DFT results

According to r²SCAN+rVV10, PtCu3 (space group Pm-3m, cubic) has an electronic density of states near the Fermi level (within about 0.4 eV) of 0.473 states/eV per atom. According to r²SCAN, a neutral Cd interstitial in Li2Cd2PSb (space group R3m, rhombohedral) (24 atoms per supercell) has a maximum displacement of a host atom from its unrelaxed position of 0.196 Å. At the GGA-PBEsol level, Pd5Sn (space group R32, rhombohedral) shows a mean atomic volume of 15 Å3/atom. At the PET-OMat-S (machine-learned potential) level, ordered ZrIn0.5Al0.5 (space group I4/mmm, tetragonal) shows an elastic constant C44 of 83.10 GPa, a Poisson's ratio (Voigt–Reuss–Hill average) of 0.293, a longitudinal wave speed cL in a polycrystal of 4.928 km/s, an isotropic aggregate VS of 2.666 km/s and a Debye temperature derived from elastic moduli of 322.2 K. According to GGA-PBEsol, Al substituting for Si (next to 4 Ir and 1 Si) in La2Ir3RhSi4 (space group C222) (1 in 12) has a substitutional energy of 0.5 eV. According to r²SCAN, MoPd4 (space group R-3m) has a lattice parameter along the a axis of 2.762 Å, a lattice constant c of 33.99 Å, a density of 11.57 g/cc, an average distance from each atom to its closest neighbor of 2.740 Å and a minimum interatomic distance of 2.726 Å. At the GGA-PBEsol level, Hf3TiTa4Cr4 (space group P2/m, monoclinic) shows a longitudinal wave speed cL in a polycrystal of 4.505 km/s, an isotropic aggregate VS of 2.181 km/s and a Debye temperature derived from elastic moduli of 288.1 K. According to HSE, a (001)-oriented surface of Pt4AuSn (space group P2_1/m, monoclinic) (t_film = 6.9 Å) has an electronic density of states near the Fermi level (within about 0.2 eV) of 0.668 states/eV per atom. According to HSE, a (10-10)-oriented surface of ScAl2 (space group P6_3/mmc, hexagonal) (t_film = 13.8 Å) has a calculated band gap of 0.0 eV. In experiments on bulk ScAl2 (C15 (Cu2Mg type), Fd-3m), the band gap is 0 eV (a metal, no gap). At the r²SCAN level, a (001)-oriented surface of Zr2PtGe2 (space group C2/m, monoclinic) (t_film = 17.4 Å) shows an electronic density of states near the Fermi level (within about 0.2 eV) of 0.598 states/eV per atom. At the r²SCAN+SOC level, a (010)-oriented surface of VAu (space group P2_1/m, monoclinic) (t_film = 4.1 Å) shows a work function φ of 4.4 eV. At the HSE level, NbRuNiAl (space group I-4m2, tetragonal) shows an electronic density of states near the Fermi level (within about 0.4 eV) of 0.241 states/eV per atom. According to HSE, a (100)-oriented surface of Fe2Al (space group I4/mmm, tetragonal) (t_film = 5.7 Å) has an electronic density of states near the Fermi level (within about 0.2 eV) of 0.291 states/eV per atom, a spin polarization P close to the Fermi level of -8.25 % and a maximum site-projected spin moment of 3.038 μ_B. According to GGA-PBEsol, a neutral Li vacancy in Li4NpO5 (space group I4/m, tetragonal) (30 atoms per supercell) has a mean outward displacement of first-shell atoms from the defect site of 0.106 Å and a maximum displacement of a host atom from its unrelaxed position of 0.137 Å. According to r²SCAN+SOC, a (10-10)-oriented surface of Ag2CrO2 (space group P-3m1, trigonal) (t_film = 5.0 Å) has a net magnetic moment μ of 0.5 μB per atom. According to MACE-MPA-0 (machine-learned potential), FeNi2 (space group Cmcm) has a heat of formation of -0.1 eV atom⁻¹.